Relaxed structures from a DFT study of Ge on Pt's site at the intrinsic stacking fault on (111) in Pt (Fm-3m)

They can include metastable forms and reference structures, such as a clean host or a free molecule. Learned potentials proposed many of the starting structures, and made any amorphous part.

A guest at one site (GePt131), relaxed in r2SCAN with the slip held:
132
Lattice="8.3613 -4.8274 0 0 9.6548 0 0 0 25.1164" pbc="T T T"
Pt 5.576 -3.219 2.235
Pt 1.394 -0.802 2.246
Pt 4.18 -0.804 2.24
Pt 6.97 -0.805 2.235
Pt 0.002 1.608 2.246
Pt 2.785 1.608 2.246
Pt 5.573 1.608 2.235
Pt 1.394 4.022 2.24
Pt 4.179 4.022 2.235
Pt 6.968 4.023 2.24
Pt 0 6.438 2.235
Pt 2.787 6.438 2.235
Pt 6.971 -4.023 4.522
Pt 2.785 -1.606 4.522
Pt 5.571 -1.608 4.507
Pt 1.394 0.805 4.541
Pt 4.177 0.805 4.522
Pt 6.968 0.805 4.509
Pt 0.002 3.215 4.522
Pt 2.785 3.215 4.522
Pt 5.577 3.22 4.507
Pt 1.394 5.629 4.507
Pt 4.181 5.632 4.509
Pt 0.002 8.049 4.522
Pt 4.185 -2.415 6.784
Pt 6.969 -2.414 6.785
Pt 0 0 6.819
Pt 2.787 0 6.819
Pt 5.577 -0.003 6.784
Pt 1.394 2.413 6.819
Pt 4.179 2.413 6.785
Pt 6.964 2.412 6.784
Pt 0.001 4.832 6.784
Pt 2.786 4.832 6.784
Pt 5.571 4.825 6.784
Pt 1.394 7.243 6.785
Pt 1.394 -0.787 9.103
Pt 4.201 -0.816 9.057
Pt 6.985 -0.81 9.053
Pt 0.015 1.6 9.103
Pt 2.772 1.6 9.103
Pt 5.561 1.597 9.053
Pt 8.357 1.627 9.053
Pt 1.394 4.047 9.057
Pt 4.163 4.018 9.053
Pt 6.947 4.011 9.057
Pt 5.587 6.424 9.053
Pt 2.791 6.454 9.053
Pt 5.59 -1.618 11.348
Pt 6.968 0.805 11.345
Pt 5.558 3.209 11.348
Pt 4.181 5.632 11.345
Pt 1.394 5.65 11.348
Pt 6.994 -4.035 11.356
Pt 2.784 -1.58 11.356
Ge 1.394 0.805 11.409
Pt 4.154 0.792 11.356
Pt 0.024 3.201 11.356
Pt 2.763 3.201 11.356
Pt 0.003 8.075 11.356
Pt 8.355 -3.214 13.653
Pt 4.183 -0.806 13.682
Pt 6.965 -0.802 13.681
Pt 2.794 1.613 13.653
Pt 5.578 1.61 13.681
Pt 8.36 1.605 13.681
Pt 1.394 4.026 13.682
Pt 4.183 4.026 13.681
Pt 6.965 4.021 13.682
Pt 2.788 6.433 13.681
Pt 5.57 6.437 13.681
Pt 1.394 8.842 13.653
Pt 2.788 -1.605 15.98
Pt 5.578 -1.611 15.984
Pt 1.394 0.805 15.964
Pt 4.178 0.802 15.98
Pt 6.968 0.805 15.984
Pt 0.004 3.217 15.98
Pt 2.783 3.217 15.98
Pt 5.571 3.216 15.984
Pt 8.36 3.222 15.98
Pt 1.394 5.636 15.984
Pt 4.181 5.632 15.984
Pt 6.97 5.629 15.98
Pt 6.97 -2.415 18.249
Pt 0.001 0.001 18.246
Pt 2.786 0.001 18.246
Pt 1.394 2.413 18.246
Pt 4.178 2.412 18.249
Pt 1.394 7.244 18.249
Pt 4.182 -2.414 18.252
Pt 5.575 -0.001 18.252
Pt 6.966 2.413 18.252
Pt 0.001 4.829 18.252
Pt 2.786 4.829 18.252
Pt 5.573 4.826 18.252
Pt 5.576 -3.219 20.523
Pt 1.394 -0.804 20.521
Pt 4.181 -0.805 20.524
Pt 6.969 -0.805 20.523
Pt 0 1.609 20.521
Pt 2.787 1.609 20.521
Pt 5.573 1.608 20.523
Pt 1.394 4.023 20.524
Pt 4.179 4.022 20.523
Pt 6.967 4.023 20.524
Pt 0 6.438 20.523
Pt 2.787 6.438 20.523
Pt 6.969 -4.024 22.802
Pt 2.787 -1.608 22.802
Pt 5.575 -1.61 22.8
Pt 1.394 0.805 22.802
Pt 4.179 0.804 22.802
Pt 6.968 0.805 22.798
Pt 0.001 3.217 22.802
Pt 2.786 3.217 22.802
Pt 5.573 3.218 22.8
Pt 1.394 5.633 22.8
Pt 4.181 5.632 22.798
Pt 0 8.047 22.802
Pt 4.181 -2.414 25.076
Pt 6.969 -2.414 25.078
Pt 0 0 25.083
Pt 2.787 0 25.083
Pt 5.574 0 25.076
Pt 1.394 2.413 25.083
Pt 4.18 2.413 25.078
Pt 6.968 2.414 25.076
Pt 0 4.828 25.076
Pt 2.787 4.828 25.076
Pt 5.574 4.827 25.076
Pt 1.394 7.242 25.078

A guest at one site (GePt131), relaxed in r2SCAN with the slip held:
132
Lattice="8.3613 -4.8274 0 0 9.6548 0 0 0 25.1164" pbc="T T T"
Pt 5.574 -3.218 2.233
Pt 1.395 -0.802 2.243
Pt 4.179 -0.802 2.243
Pt 6.965 -0.803 2.23
Pt 0.003 1.61 2.243
Pt 5.571 1.61 2.243
Pt 1.395 4.02 2.243
Pt 4.18 4.02 2.243
Pt 6.971 4.025 2.23
Pt 0 6.437 2.233
Pt 2.787 6.433 2.23
Pt 2.787 1.609 2.261
Pt 2.787 -1.61 4.513
Pt 5.579 -1.611 4.512
Pt 1.392 0.804 4.541
Pt 4.182 0.804 4.541
Pt 6.972 0.801 4.512
Pt -0.001 3.219 4.513
Pt 2.787 3.22 4.541
Pt 5.575 3.219 4.513
Pt 8.356 3.216 4.512
Pt 1.394 5.637 4.512
Pt 4.18 5.637 4.512
Pt 6.964 5.629 4.512
Pt 4.185 -2.392 6.789
Pt 6.984 -2.429 6.789
Pt 2.787 0.023 6.826
Pt 5.594 -0.011 6.787
Pt 1.413 2.402 6.826
Pt 4.161 2.402 6.826
Pt 6.951 2.399 6.789
Pt 0.021 4.821 6.789
Pt 5.553 4.821 6.789
Pt 8.341 4.816 6.787
Pt 2.787 4.85 6.787
Pt 1.389 7.263 6.789
Pt 5.574 -3.218 9.046
Pt 6.975 -0.809 9.048
Pt 6.96 4.019 9.048
Pt 0 6.437 9.046
Pt 2.787 6.445 9.048
Pt 1.403 -0.78 9.056
Pt 4.171 -0.78 9.056
Pt 0.026 1.605 9.056
Ge 2.787 1.609 9.127
Pt 5.548 1.605 9.056
Pt 1.41 4.002 9.056
Pt 4.164 4.002 9.056
Pt 6.971 -4.017 11.345
Pt 5.568 -1.61 11.345
Pt 1.392 0.803 11.335
Pt 4.183 0.803 11.335
Pt 6.965 0.81 11.345
Pt 2.787 3.22 11.335
Pt 1.39 5.627 11.345
Pt 4.184 5.627 11.345
Pt 0.006 8.045 11.345
Pt 8.354 -1.605 11.356
Pt 5.582 3.223 11.356
Pt 2.787 8.037 11.356
Pt 5.574 -3.218 13.678
Pt 1.397 -0.806 13.685
Pt 4.178 -0.806 13.685
Pt 6.962 -0.801 13.682
Pt 0 1.612 13.685
Pt 2.787 1.609 13.672
Pt 5.574 1.612 13.685
Pt 1.391 4.021 13.685
Pt 4.183 4.021 13.685
Pt 6.974 4.026 13.682
Pt 0 6.437 13.678
Pt 2.787 6.43 13.682
Pt 6.97 -4.02 15.982
Pt 5.571 -1.608 15.982
Pt 8.358 -1.607 15.986
Pt 1.396 0.806 15.98
Pt 4.178 0.806 15.98
Pt 6.965 0.807 15.982
Pt 2.787 3.216 15.98
Pt 5.578 3.22 15.986
Pt 1.393 5.629 15.982
Pt 4.182 5.629 15.982
Pt 0.003 8.046 15.982
Pt 2.787 8.041 15.986
Pt 4.181 -2.414 18.25
Pt 6.968 -2.414 18.25
Pt 6.968 2.414 18.25
Pt 0 4.827 18.25
Pt 5.574 4.827 18.25
Pt 1.394 7.241 18.25
Pt 0 0 18.251
Pt 2.787 0 18.25
Pt 5.574 0 18.251
Pt 1.394 2.414 18.25
Pt 4.18 2.414 18.25
Pt 2.787 4.827 18.251
Pt 5.574 -3.218 20.52
Pt 1.393 -0.803 20.525
Pt 4.181 -0.803 20.525
Pt 6.97 -0.806 20.522
Pt 0.001 1.608 20.525
Pt 2.787 1.609 20.526
Pt 5.573 1.608 20.525
Pt 1.395 4.023 20.525
Pt 4.179 4.023 20.525
Pt 6.966 4.022 20.522
Pt 0 6.437 20.52
Pt 2.787 6.439 20.522
Pt 2.787 -1.608 22.8
Pt 5.575 -1.609 22.798
Pt 1.393 0.805 22.807
Pt 4.181 0.805 22.807
Pt 6.968 0.804 22.798
Pt 0.001 3.218 22.8
Pt 2.787 3.218 22.807
Pt 5.573 3.218 22.8
Pt 8.36 3.218 22.798
Pt 1.394 5.633 22.798
Pt 4.18 5.633 22.798
Pt 6.967 5.631 22.798
Pt 4.181 -2.412 25.075
Pt 6.969 -2.415 25.075
Pt 0 0 25.079
Pt 2.787 0.002 25.085
Pt 5.575 0 25.079
Pt 1.395 2.413 25.085
Pt 4.179 2.413 25.085
Pt 6.966 2.412 25.075
Pt 0.002 4.827 25.075
Pt 2.787 4.828 25.079
Pt 5.572 4.827 25.075
Pt 1.393 7.243 25.075

A guest at one site (GePt131), relaxed in r2SCAN with the slip held:
132
Lattice="8.3613 -4.8274 0 0 9.6548 0 0 0 25.1164" pbc="T T T"
Pt 5.57 -3.216 2.237
Pt 4.183 -0.806 2.237
Pt 6.967 -0.802 2.237
Pt 2.791 1.611 2.237
Pt 5.572 1.607 2.237
Pt 1.394 4.026 2.237
Pt 4.178 4.022 2.237
Pt 0 6.432 2.237
Pt 2.79 6.435 2.237
Pt 1.394 -0.805 2.26
Pt 0 1.61 2.26
Pt 6.967 4.022 2.26
Pt 6.984 -4.032 4.548
Pt 2.806 -1.62 4.515
Pt 5.592 -1.614 4.521
Pt 1.377 0.795 4.548
Pt 4.167 0.792 4.521
Pt 6.963 0.823 4.521
Pt 0 3.241 4.515
Pt 2.769 3.213 4.521
Pt 5.555 3.207 4.515
Pt 4.194 5.619 4.521
Pt 1.398 5.65 4.521
Pt 0 8.064 4.548
Pt 4.18 -2.413 6.789
Pt 6.981 -2.437 6.788
Ge 0 0 6.794
Pt 2.761 0 6.788
Pt 5.574 0 6.79
Pt 1.381 2.391 6.788
Pt 4.181 2.414 6.789
Pt 6.981 2.436 6.788
Pt 0 4.827 6.789
Pt 2.787 4.827 6.79
Pt 5.6 4.828 6.788
Pt 1.38 7.264 6.788
Pt 1.377 -0.795 9.023
Pt 0 1.59 9.023
Pt 6.984 4.032 9.023
Pt 5.555 -3.207 9.057
Pt 4.167 -0.791 9.052
Pt 6.963 -0.823 9.052
Pt 2.807 1.62 9.057
Pt 5.593 1.614 9.052
Pt 1.398 4.004 9.052
Pt 4.195 4.036 9.052
Pt 0 6.414 9.057
Pt 2.769 6.442 9.052
Pt 6.969 -4.023 11.331
Pt 1.392 0.804 11.331
Pt 0 8.047 11.331
Pt 2.8 -1.616 11.357
Pt 5.58 -1.609 11.358
Pt 4.178 0.8 11.358
Pt 6.965 0.809 11.358
Pt 0 3.233 11.357
Pt 2.782 3.219 11.358
Pt 5.562 3.211 11.357
Pt 1.397 5.636 11.358
Pt 4.183 5.627 11.358
Pt 5.578 -3.22 13.681
Pt 1.393 -0.804 13.671
Pt 4.182 -0.807 13.69
Pt 6.969 -0.802 13.69
Pt 0 1.608 13.671
Pt 2.783 1.607 13.681
Pt 5.571 1.609 13.69
Pt 1.392 4.025 13.69
Pt 4.179 4.021 13.69
Pt 6.969 4.023 13.671
Pt 0 6.441 13.681
Pt 2.79 6.436 13.69
Pt 6.968 -4.023 15.979
Pt 2.784 -1.607 15.983
Pt 5.573 -1.61 15.985
Pt 1.393 0.804 15.979
Pt 4.181 0.806 15.985
Pt 6.969 0.804 15.985
Pt 0 3.214 15.983
Pt 2.788 3.218 15.985
Pt 5.578 3.22 15.983
Pt 1.393 5.632 15.985
Pt 4.181 5.633 15.985
Pt 0 8.046 15.979
Pt 4.181 -2.414 18.25
Pt 0 0 18.249
Pt 4.18 2.413 18.25
Pt 0 4.828 18.25
Pt 6.969 -2.415 18.251
Pt 2.786 0 18.251
Pt 5.574 0 18.251
Pt 1.393 2.413 18.251
Pt 6.968 2.415 18.251
Pt 2.787 4.827 18.251
Pt 5.576 4.827 18.251
Pt 1.393 7.243 18.251
Pt 5.574 -3.218 20.523
Pt 1.393 -0.804 20.528
Pt 4.181 -0.805 20.522
Pt 6.968 -0.804 20.522
Pt 0 1.609 20.528
Pt 2.787 1.609 20.523
Pt 5.574 1.609 20.522
Pt 1.393 4.023 20.522
Pt 4.181 4.022 20.522
Pt 6.968 4.023 20.528
Pt 0 6.437 20.523
Pt 2.787 6.437 20.522
Pt 6.969 -4.023 22.806
Pt 2.787 -1.609 22.803
Pt 5.575 -1.609 22.799
Pt 1.393 0.804 22.806
Pt 4.18 0.804 22.799
Pt 6.967 0.806 22.799
Pt 0 3.218 22.803
Pt 2.786 3.218 22.799
Pt 5.574 3.218 22.803
Pt 1.394 5.633 22.799
Pt 4.181 5.631 22.799
Pt 0 8.047 22.806
Pt 4.176 -2.411 25.071
Pt 6.968 -2.417 25.082
Pt 0 0 25.096
Pt 2.784 0.001 25.082
Pt 5.574 0 25.076
Pt 1.393 2.411 25.082
Pt 4.185 2.416 25.071
Pt 6.97 2.415 25.082
Pt 0 4.822 25.071
Pt 2.787 4.827 25.076
Pt 5.577 4.829 25.082
Pt 1.391 7.243 25.082

A guest at one site (GePt131), relaxed in r2SCAN with the slip held:
132
Lattice="8.3613 -4.8274 0 0 9.6548 0 0 0 25.1164" pbc="T T T"
Pt 5.574 -3.218 2.239
Pt 1.407 -0.782 2.238
Pt 4.167 -0.782 2.238
Pt 6.968 -0.805 2.238
Pt 0.027 1.609 2.238
Ge 2.787 1.609 2.237
Pt 5.548 1.609 2.238
Pt 1.407 4 2.238
Pt 4.167 4 2.238
Pt 6.968 4.023 2.238
Pt 0 6.437 2.239
Pt 2.787 6.436 2.238
Pt 6.982 -4.009 4.511
Pt 5.556 -1.604 4.511
Pt 8.342 -1.598 4.517
Pt 1.409 0.814 4.484
Pt 4.165 0.814 4.484
Pt 6.954 0.818 4.511
Pt 2.787 3.2 4.484
Pt 5.594 3.23 4.517
Pt 1.389 5.613 4.511
Pt 4.185 5.613 4.511
Pt 2.787 8.023 4.517
Pt 0.019 8.051 4.511
Pt 6.964 -2.412 6.79
Pt 2.787 -0.001 6.768
Pt 5.576 -0.001 6.789
Pt 8.358 0.002 6.79
Pt 1.393 2.414 6.768
Pt 4.181 2.414 6.768
Pt 6.971 2.416 6.79
Pt 2.787 4.83 6.789
Pt 5.578 4.829 6.79
Pt 8.359 4.826 6.789
Pt 1.394 7.237 6.79
Pt 4.181 7.237 6.79
Pt 2.787 1.609 9.041
Pt 5.574 -3.218 9.058
Pt 1.393 -0.801 9.052
Pt 4.181 -0.801 9.052
Pt 6.973 -0.808 9.062
Pt 0.003 1.607 9.052
Pt 5.571 1.607 9.052
Pt 1.397 4.021 9.052
Pt 4.178 4.021 9.052
Pt 6.963 4.02 9.062
Pt 0 6.437 9.058
Pt 2.787 6.442 9.062
Pt 2.787 -1.608 11.354
Pt 5.575 -1.609 11.356
Pt 1.393 0.804 11.352
Pt 4.181 0.804 11.352
Pt 6.968 0.804 11.356
Pt 0.001 3.218 11.354
Pt 2.787 3.219 11.352
Pt 5.573 3.218 11.354
Pt 8.36 3.218 11.356
Pt 1.394 5.633 11.356
Pt 4.18 5.633 11.356
Pt 6.967 5.631 11.356
Pt 5.574 -3.218 13.686
Pt 1.395 -0.804 13.685
Pt 4.179 -0.804 13.685
Pt 6.966 -0.804 13.685
Pt 0.001 1.61 13.685
Pt 2.787 1.609 13.685
Pt 5.573 1.61 13.685
Pt 1.393 4.022 13.685
Pt 4.181 4.022 13.685
Pt 6.969 4.024 13.685
Pt 0 6.437 13.686
Pt 2.787 6.435 13.685
Pt 6.969 -4.022 15.983
Pt 2.787 -1.61 15.984
Pt 5.573 -1.608 15.983
Pt 1.395 0.805 15.988
Pt 4.18 0.805 15.988
Pt 6.967 0.805 15.983
Pt -0.001 3.219 15.984
Pt 2.787 3.217 15.988
Pt 5.575 3.219 15.984
Pt 1.394 5.631 15.983
Pt 4.181 5.631 15.983
Pt 0.001 8.046 15.983
Pt 4.181 -2.413 18.249
Pt 6.969 -2.415 18.249
Pt 6.967 2.413 18.249
Pt 0.001 4.827 18.249
Pt 5.573 4.827 18.249
Pt 1.393 7.242 18.249
Pt 0 0 18.252
Pt 2.787 0.001 18.256
Pt 5.574 0 18.252
Pt 1.394 2.413 18.256
Pt 4.18 2.413 18.256
Pt 2.787 4.827 18.252
Pt 5.574 -3.218 20.522
Pt 1.396 -0.803 20.528
Pt 4.178 -0.803 20.528
Pt 6.963 -0.802 20.517
Pt 0.003 1.61 20.528
Pt 2.787 1.609 20.541
Pt 5.571 1.61 20.528
Pt 1.394 4.02 20.528
Pt 4.18 4.02 20.528
Pt 6.972 4.025 20.517
Pt 0 6.437 20.522
Pt 2.787 6.431 20.517
Pt 5.577 -1.611 22.8
Pt 8.359 -1.608 22.8
Pt 1.393 0.804 22.822
Pt 4.181 0.804 22.822
Pt 6.971 0.803 22.8
Pt 2.787 3.219 22.822
Pt 5.577 3.22 22.8
Pt 8.359 3.217 22.8
Pt 1.393 5.635 22.8
Pt 4.181 5.635 22.8
Pt 6.965 5.63 22.8
Pt 2.787 8.043 22.8
Pt 4.185 -2.396 25.082
Pt 6.981 -2.427 25.082
Pt 2.787 0.017 25.11
Pt 5.593 -0.011 25.077
Pt 1.408 2.405 25.11
Pt 4.166 2.405 25.11
Pt 6.955 2.401 25.082
Pt 0.018 4.823 25.082
Pt 2.787 4.85 25.077
Pt 5.556 4.823 25.082
Pt 8.342 4.816 25.077
Pt 1.389 7.259 25.082

A guest at one site (GePt131), relaxed in r2SCAN with the slip held:
132
Lattice="8.3613 -4.8274 0 0 9.6548 0 0 0 25.1164" pbc="T T T"
Pt 5.556 -3.207 2.239
Pt 1.378 -0.796 2.207
Pt 4.168 -0.792 2.234
Pt 6.963 -0.822 2.234
Pt 0 1.592 2.207
Pt 2.806 1.62 2.239
Pt 5.592 1.614 2.234
Pt 1.398 4.005 2.234
Pt 4.194 4.036 2.234
Pt 6.983 4.032 2.207
Pt 0 6.415 2.239
Pt 2.77 6.441 2.234
Pt 6.967 -4.022 4.496
Pt 2.789 -1.61 4.517
Pt 5.571 -1.607 4.518
Pt 1.394 0.805 4.496
Pt 4.184 0.807 4.518
Pt 6.968 0.801 4.518
Pt 0 3.221 4.517
Pt 2.791 3.22 4.518
Pt 5.572 3.217 4.517
Pt 1.393 5.628 4.518
Pt 4.177 5.634 4.518
Pt 0 8.045 4.496
Pt 4.185 -2.416 6.796
Pt 6.97 -2.415 6.784
Pt 0 0 6.772
Pt 2.784 -0.001 6.784
Pt 5.574 0 6.791
Pt 1.391 2.412 6.784
Pt 4.176 2.411 6.796
Pt 6.968 2.417 6.784
Pt 0 4.833 6.796
Pt 2.787 4.827 6.791
Pt 5.577 4.826 6.784
Pt 1.393 7.244 6.784
Pt 5.576 -3.219 9.055
Pt 1.393 -0.804 9.051
Pt 4.18 -0.804 9.057
Pt 6.968 -0.805 9.057
Pt 0 1.608 9.051
Pt 2.785 1.608 9.055
Pt 5.575 1.61 9.057
Pt 1.393 4.022 9.057
Pt 4.181 4.023 9.057
Pt 6.968 4.023 9.051
Pt 0 6.438 9.055
Pt 2.786 6.437 9.057
Pt 6.969 -4.023 11.352
Pt 2.788 -1.61 11.357
Pt 5.575 -1.609 11.355
Pt 1.393 0.804 11.352
Pt 4.18 0.804 11.355
Pt 6.967 0.805 11.355
Pt 0 3.219 11.357
Pt 2.786 3.218 11.355
Pt 5.573 3.218 11.357
Pt 1.394 5.633 11.355
Pt 4.181 5.631 11.355
Pt 0 8.047 11.352
Pt 5.573 -3.218 13.683
Pt 1.393 -0.804 13.687
Pt 4.18 -0.804 13.685
Pt 6.967 -0.805 13.685
Pt 0 1.608 13.687
Pt 2.788 1.61 13.683
Pt 5.575 1.609 13.685
Pt 1.394 4.022 13.685
Pt 4.181 4.024 13.685
Pt 6.969 4.023 13.687
Pt 0 6.435 13.683
Pt 2.786 6.437 13.685
Pt 6.968 -4.023 15.989
Pt 2.785 -1.608 15.985
Pt 5.575 -1.61 15.983
Pt 1.393 0.804 15.989
Pt 4.18 0.804 15.983
Pt 6.968 0.805 15.983
Pt 0 3.216 15.985
Pt 2.786 3.218 15.983
Pt 5.576 3.219 15.985
Pt 1.393 5.633 15.983
Pt 4.181 5.632 15.983
Pt 0 8.046 15.989
Pt 4.176 -2.411 18.244
Pt 5.574 0 18.249
Pt 4.185 2.416 18.244
Pt 0 4.822 18.244
Pt 2.787 4.827 18.249
Pt 6.968 -2.417 18.255
Pt 0 0 18.268
Pt 2.784 0.001 18.255
Pt 1.393 2.411 18.255
Pt 6.97 2.415 18.255
Pt 5.577 4.829 18.255
Pt 1.391 7.243 18.255
Pt 5.572 -3.217 20.523
Pt 1.394 -0.805 20.544
Pt 4.184 -0.807 20.522
Pt 6.968 -0.801 20.522
Pt 0 1.61 20.544
Pt 2.789 1.61 20.523
Pt 5.571 1.607 20.522
Pt 1.393 4.027 20.522
Pt 4.177 4.021 20.522
Pt 6.967 4.022 20.544
Pt 0 6.434 20.523
Pt 2.791 6.435 20.522
Pt 6.983 -4.032 22.833
Pt 2.806 -1.62 22.8
Pt 5.592 -1.614 22.806
Pt 1.378 0.796 22.833
Pt 4.168 0.792 22.806
Pt 6.963 0.822 22.806
Pt 0 3.24 22.8
Pt 2.77 3.213 22.806
Pt 5.556 3.207 22.8
Pt 1.398 5.65 22.806
Pt 4.194 5.619 22.806
Pt 0 8.063 22.833
Pt 4.181 -2.414 25.078
Pt 6.981 -2.437 25.078
Ge 0 0 25.078
Pt 2.76 0 25.078
Pt 5.574 0 25.078
Pt 1.38 2.391 25.078
Pt 4.181 2.414 25.078
Pt 6.981 2.437 25.078
Pt 0 4.827 25.078
Pt 2.787 4.827 25.078
Pt 5.601 4.827 25.078
Pt 1.38 7.264 25.078
